Simulation summary

| Formula | Case | Method | Remark | Result |
|---|---|---|---|---|
| Cl on O's site in amorphous In-Ga oxide (In:Ga = 2:1) | at an O site originally bonded to Ga at 1.85 Å, In at 2.17 Å, In at 2.18 Å, Ga at 2.23 Å, Fermi level at the conduction band minimum, against ½Cl2 and ½O2 | HSE06 (relaxed in HSE06) | a learned potential made the glass; not checked against measurements; one site in one model | formation energy (charge +1) 2.00 eV; formation energy (charge -1) 3.64 eV |
| CH* on Mo(110) | - | rev-vdW-DF2 | this method missed its lab check | formation energy (against CH4(g) and H2(g)) 0.17 eV |
| adsorbed SiH<sub>2</sub>OC(CH<sub>3</sub>)(CHC(CH<sub>3</sub>)(O)) on Ir(111) | - | RPBE//rev-vdW-DF2 | the same calculation in rev-vdW-DF2 missed its lab check; a pose with a barely broken bond is lower; some starts fell apart, so it may be short-lived | formation energy (against CH4(g), H2O(g), SiH4(g) and H2(g)) 5.43 eV |
| BHCl* on Ru(0001) | - | RPBE//rev-vdW-DF2 | the same calculation in rev-vdW-DF2 missed its lab check | formation energy (against BH3(g), HCl(g) and H2(g)) -2.17 eV |
| nitrogen incorporated in place of oxygen in an amorphous Ga-Zn-O network (Ga-to-Zn ratio of 1 to 5) | replacing O that was bonded to Zn at 1.82, 2.05, 2.12 and 2.18 Å, Fermi energy at the conduction band edge, with respect to ½N<sub>2</sub> and ½O<sub>2</sub> | HISS | a learned potential made the glass; not checked against measurements, and a related check on crystals missed; a single hole may be bound too weakly; one site in one model | formation energy (charge 0) 4.56 eV |
| Ti(CH3CH(CH2)CH3)CpCl2 adsorbed on Al-terminated γ-TiAl(110) | - | rev-vdW-DF2 | this method missed its lab check | formation energy (against Ti(s), CH4(g), HCl(g) and H2(g)) 3.69 eV |
| interstitial O in amorphous In-Ga-Zn oxide (In:Ga:Zn = 2:1:3) | at a site where it rests at charge 0 as a peroxide ion, with O bonded to Zn at 1.95 Å, Zn at 1.97 Å, Zn at 2.43 Å, and O bonded to Zn at 1.95 Å, In at 2.22 Å, Fermi level at the conduction band minimum, against ½O2 | HSE06 (relaxed in HSE06) | a learned potential made the glass; not checked against measurements, and a related check on crystals missed; one site in one model | formation energy (charge 0) 0.86 eV; formation energy (charge -2) -0.62 eV |
| CH2NH2 adsorbed on Al/Ir-terminated IrAl(110) | - | rev-vdW-DF2 | this method missed its lab check | formation energy (against CH4(g), NH3(g) and H2(g)) 0.35 eV |
| MoI<sub>2</sub> adsorbed on the Si-terminated Mo<sub>5</sub>Si<sub>3</sub>(110) surface | - | RPBE//rev-vdW-DF2 | the same calculation in rev-vdW-DF2 missed its lab check | formation energy (against Mo(s), HI(g) and H2(g)) -2.49 eV |
| a-InGaZnO<sub>4</sub> (cooled at 3 K/ps) with interstitial O | peroxide dumbbell when relaxed at charge 0, O–Zn 2.05 Å and O–In 2.24/2.26 Å at one end, O–In 2.13/2.17 Å at the other, ε<sub>F</sub> at CBM, vs. ½O<sub>2</sub> | HISS | a learned potential made the glass; not checked against measurements, and a related check on crystals missed; one site in one model; includes a lasting rearrangement of the glass | formation energy (charge -2) -1.88 eV |
| O vacancy near the interface of SiO<sub>2</sub> on Si-strained Si<sub>0.5</sub>Ge<sub>0.5</sub>(001) | 5.6 Å inside amorphous SiO<sub>2</sub> from interface 2, site coordinated by 2 Si, Fermi level at the valence band maximum of Si<sub>0.5</sub>Ge<sub>0.5</sub>, relative to O<sub>2</sub> molecules | HSE | one site in one model; not checked against measurements | formation energy (charge 0) 5.69 eV |
| atomic Ru adsorbed on Al-terminated RuAl(100) precovered with 9.3 Al per nm² | simulation cell of 1.07 nm² in the surface plane | optB88-vdW//rev-vdW-DF2 | the same calculation in rev-vdW-DF2 missed its lab check on clean surfaces | formation energy (against Ru(s)) -0.33 eV; change in adsorption energy from the clean surface (positive if weaker) -1.70 eV |